the Ta5W4Al (110) surface [#123] (slab thickness = 6.9 Å) was studied in hybrid DFT (HSE06), where its E_vac − E_F equals 5.00 eV. The Sr_Ag defect in L12 Ag3In (on 1 of 24 sublattice sites) was studied in hybrid DFT (HSE06), where its N(E) within ~0.4 eV of E_F equals 0.298 states/eV per atom. Within r2SCAN+D3(BJ), Ta3W2C5 [#71] is found to have a calculated band gap E_g of 0.00 eV. Within DFT (PBEsol), the Se_Br defect (6-fold site) in RbLiBr2 [#129] (on 1 of 16 sublattice sites) is found to have a total spin magnetic moment of the cell of 1 μ_B and a highest spin moment of any atom of 0.546 μ_B.